Calculated properties

Calculations on N on O's site next to Zn on In's site in bixbyite In2O3 (Ia-3) (charge -1, spin 1/2, on the In site with 6 O at a mean 2.19 Å, about C1 symmetry, nucleus: In with 1 N at 2.16 Å and 5 O at 2.18 to 2.24 Å, 2.16 Å from the atom with the most spin) with HSE06 (remark: the isotropic part lacks core polarization) yield a principal ¹¹⁵In hyperfine value (smallest in size) of -191 MHz, a principal ¹¹⁵In hyperfine value (middle in size) of -196 MHz and a principal ¹¹⁵In hyperfine value (largest in size) of -204 MHz.